Calculations on K2O6BrCl (R3m) with GGA-PBEsol yield an atomic volume of 16.8 Å³/atom.
With r2SCAN+D3(BJ), we obtain for a neutral S-on-Te antisite in Al4TeSeS2 (P3m1) (72-atom cell, from the pure elements) a defect formation energy of -1.88 eV.
With GGA-PBEsol, we obtain for SnTiBa2O6 (Fm-3m) a volumetric mass density of 6.703 g/cm3, a mean nearest-neighbor separation of 2.162 Å, an a of 8.105 Å, an average distance between Ti and its 6 nearest neighbours of 1.973 Å and an average distance between Sn and its 6 nearest neighbours of 2.079 Å.
With PBE+D3(BJ), we obtain for an atomically thin sheet of ZrHf3Se8 (P-3m1) (2L) a cleavage energy of 0.45 J/m2.